DFT results

We ran DD-PBE0 on HSE06 geometries on a hafnium vacancy defect in m-hafnium dioxide (charge -3, spin 1/2, about C1 symmetry, nucleus: Hf with 7 O at 2.03 to 2.28 Å, 2.05 Å from the atom with the most spin) (remark: this charge is never the stable one; the isotropic part lacks core polarization) and found that its isotropic hyperfine coupling constant of ¹⁷⁷Hf is -20.3 MHz and its b(¹⁷⁷Hf) in A∥ = a + 2b is 1.37 MHz.